Calculated properties

HISS predicts that BaAgSi (#194) has a theoretical bandgap energy of 0.0 eV.